First-principles data

r²SCAN+rVV10 run on Cs2NiVS4 (space group C2/c) finished: quadrupole coupling size (Ni) = 61.7 MHz, highest NQR line (Ni) = 31.2 MHz, field gradient Vzz (V) = 3.46 ×10²¹ V/m², field gradient's asymmetry (V) = 0.74, quadrupole coupling size (V) = 4.35 MHz, highest NQR line (V) = 0.877 MHz
r²SCAN+U+rVV10 run on Cs2AgCrI6 (space group Fm-3m) finished: quadrupole coupling size (I) = 862 MHz, highest NQR line (I) = 259 MHz
r2SCAN run on LiHf(CO3)(PO4) (space group Pmn21) finished: quadrupole coupling size (Hf) = 671 MHz, highest NQR line (Hf) = 143 MHz, field gradient Vzz (C) = 2.80 ×10²¹ V/m², field gradient's asymmetry (C) = 0.56, field gradient Vzz (P) = -1.52 ×10²¹ V/m², field gradient's asymmetry (P) = 0.62
r2SCAN run on La2Ir3GaGe4 (space group P-4m2) finished: quadrupole coupling size (Ga) = 23.7 MHz, highest NQR line (Ga) = 11.9 MHz
r2SCAN run on Sc4GeSbSe2 (space group P2/m) finished: quadrupole coupling size (Sb) = 15.4 MHz, highest NQR line (Sb) = 4.32 MHz
r2SCAN run on CaMgGa2 (space group P4/mmm) finished: quadrupole coupling size (Mg) = 0.307 MHz, highest NQR line (Mg) = 0.092 MHz, field gradient Vzz (Ga) = -3.47 ×10²¹ V/m², field gradient's asymmetry (Ga) = 0.00, quadrupole coupling size (Ga) = 14.4 MHz, highest NQR line (Ga) = 7.18 MHz
r²SCAN+U run on Ba2NiF6 (space group I4/mmm) finished: quadrupole coupling size (Ni) = 23.4 MHz, highest NQR line (Ni) = 11.7 MHz
r2SCAN run on LaCu11Al (space group C2/m) finished: quadrupole coupling size (Al) = 5.17 MHz, highest NQR line (Al) = 1.40 MHz
r2SCAN run on Sc3MgO (space group Cmcm) finished: quadrupole coupling size (O) = 0.428 MHz, highest NQR line (O) = 0.117 MHz
r²SCAN+rVV10 run on BiSbSeBr (space group R-3m) finished: quadrupole coupling size (Sb) = 153 MHz, highest NQR line (Sb) = 45.9 MHz, field gradient Vzz (Se) = -4.14 ×10²¹ V/m², field gradient's asymmetry (Se) = 0.00, field gradient Vzz (Br) = 7.71 ×10²¹ V/m², field gradient's asymmetry (Br) = 0.00
r²SCAN+rVV10 run on ReS2O9Cl (space group P-1) finished: quadrupole coupling size (Cl) = 34.6 MHz, highest NQR line (Cl) = 17.4 MHz
r2SCAN run on LuCu4Al8 (space group I4/mmm) finished: quadrupole coupling size (Cu) = 11.3 MHz, highest NQR line (Cu) = 5.93 MHz
r2SCAN run on BaNbF6 (space group P-1) finished: quadrupole coupling size (Nb) = 78.3 MHz, highest NQR line (Nb) = 12.7 MHz
r2SCAN run on V3CoNi2 (space group P4/mmm) finished: quadrupole coupling size (Ni) = 6.71 MHz, highest NQR line (Ni) = 3.35 MHz
r²SCAN+rVV10 run on C36H30As2N2O4Pd (space group P-1) finished: quadrupole coupling size (As) = 103 MHz, highest NQR line (As) = 51.7 MHz
r2SCAN run on HfFe3Ge2 (space group P63/mmc) finished: quadrupole coupling size (Ge) = 18.3 MHz, highest NQR line (Ge) = 3.05 MHz